When ScAu₂Al (No. 225) (compare: mixture) is calculated with BEEF-vdW against the same mixture, the BEEF-vdW energy relative to the mixture of competing phases is -14 meV atom⁻¹.
We ran BEEF-vdW against the same mixture on KNa2S (P-3m1) (compare: mixture) and found that its BEEF-vdW energy relative to the mixture of competing phases is 77 meV atom⁻¹.
We ran BEEF-vdW against the same mixture on Heusler YPd₂Sb (compare: mixture) and found that its BEEF-vdW energy relative to the mixture of competing phases is 47 meV atom⁻¹.
We ran BEEF-vdW against the same mixture on KCu₃Te₃ (No. 223) (compare: mixture) and found that its BEEF-vdW energy relative to the mixture of competing phases is 25 meV atom⁻¹.